{"compound": "C6H8N2", "space_group": "P2_1/c, #14", "method": "r²SCAN+rVV10", "shear modulus G [GPa]": 6.3, "Young's modulus E [GPa]": 16.2, "Poisson ratio": 0.28, "ρ_calc [g cm⁻³]": 1.33, "bulk modulus (K) [GPa]": 11.8, "elastic anisotropy (universal index)": 1.7}
{"compound": "Zr2RhIr", "space_group": "Pm", "method": "DFT-r2SCAN", "shear modulus G [GPa]": 37.0, "Young's modulus E [GPa]": 104, "Poisson ratio": 0.40, "ρ_calc [g cm⁻³]": 11, "bulk modulus (K) [GPa]": 163, "elastic anisotropy (universal index)": 8.8}
{"compound": "silver platinum oxide (Ag2Pt2O7)", "space_group": "Fd-3m, #227", "method": "DFT-r2SCAN", "shear modulus G [GPa]": 82.7, "Young's modulus E [GPa]": 216, "Poisson ratio": 0.30, "ρ_calc [g cm⁻³]": 9.39, "bulk modulus (K) [GPa]": 183, "elastic anisotropy (universal index)": 0.02}
{"compound": "Ag(O2)F", "space_group": "C222_1, #20", "method": "DFT-r2SCAN", "shear modulus G [GPa]": 6.2, "Young's modulus E [GPa]": 17.0, "Poisson ratio": 0.38, "ρ_calc [g cm⁻³]": 4.57, "bulk modulus (K) [GPa]": 22.3, "elastic anisotropy (universal index)": 4.5}
{"compound": "platinum tin germanide (Pt2SnGe)", "space_group": "Pmmn, #59", "method": "DFT-r2SCAN", "shear modulus G [GPa]": 47.9, "Young's modulus E [GPa]": 130, "Poisson ratio": 0.36, "ρ_calc [g cm⁻³]": 12.9, "bulk modulus (K) [GPa]": 152, "elastic anisotropy (universal index)": 1.7}
{"compound": "intermetallic Mg2ZnBi2", "space_group": "P3m1, #156", "method": "r²SCAN+rVV10", "shear modulus G [GPa]": 16.8, "Young's modulus E [GPa]": 44.7, "Poisson ratio": 0.33, "ρ_calc [g cm⁻³]": 6.76, "bulk modulus (K) [GPa]": 44.2, "elastic anisotropy (universal index)": 0.70}
{"compound": "silver indium selenide (AgInSe2)", "space_group": "R3m, #160", "method": "r²SCAN+rVV10", "shear modulus G [GPa]": 8.4, "Young's modulus E [GPa]": 23.9, "Poisson ratio": 0.42, "ρ_calc [g cm⁻³]": 5.69, "bulk modulus (K) [GPa]": 49.6, "elastic anisotropy (universal index)": 1.9, "expt.": "AgInSe2 (chalcopyrite, I-42d): density = 5.81 g/cm³ (X-ray), bulk modulus = 42 GPa"}
{"compound": "bct Sn", "space_group": "I4/mmm, #139", "method": "DFT-r2SCAN", "shear modulus G [GPa]": 11.2, "Young's modulus E [GPa]": 31.2, "Poisson ratio": 0.40, "ρ_calc [g cm⁻³]": 7.24, "bulk modulus (K) [GPa]": 48.7, "elastic anisotropy (universal index)": 2.1, "expt.": "bulk modulus = 56.65 GPa (body-centered tetragonal, high-pressure phase, extrapolated to zero pressure, diamond anvil XRD); Sn (tetragonal, I41/amd): Poisson's ratio = 0.33 (298 K); Sn (white tin (tetragonal), I41/amd): density = 7.31 g/cm³; Sn (β, I41/amd): shear modulus = 18.4 GPa (293 K), Young's modulus = 50 GPa (298 K)"}
{"compound": "intermetallic LaZnGa6", "space_group": "P4/mmm, #123", "method": "DFT-r2SCAN", "shear modulus G [GPa]": 29.2, "Young's modulus E [GPa]": 77.3, "Poisson ratio": 0.32, "ρ_calc [g cm⁻³]": 6.65, "bulk modulus (K) [GPa]": 72.0, "elastic anisotropy (universal index)": 4.7}
{"compound": "full-Heusler Cu2MnIn", "method": "DFT-r2SCAN", "shear modulus G [GPa]": 37.3, "Young's modulus E [GPa]": 101, "Poisson ratio": 0.35, "ρ_calc [g cm⁻³]": 8.39, "bulk modulus (K) [GPa]": 111, "elastic anisotropy (universal index)": 7.2, "expt.": "density = 8.24 g/cm³ (Heusler)"}
{"compound": "strontium lanthanum yttrium selenide (Sr2LaYSe4)", "space_group": "P2/m, #10", "method": "r²SCAN+rVV10", "shear modulus G [GPa]": 37.1, "Young's modulus E [GPa]": 93.0, "Poisson ratio": 0.25, "ρ_calc [g cm⁻³]": 5.38, "bulk modulus (K) [GPa]": 62.4, "elastic anisotropy (universal index)": 1.6}
{"compound": "intermetallic Ba5Au2Sn", "space_group": "I4/mcm, #140", "method": "DFT-r2SCAN", "shear modulus G [GPa]": 8.1, "Young's modulus E [GPa]": 21.9, "Poisson ratio": 0.35, "ρ_calc [g cm⁻³]": 6.29, "bulk modulus (K) [GPa]": 23.7, "elastic anisotropy (universal index)": 0.09}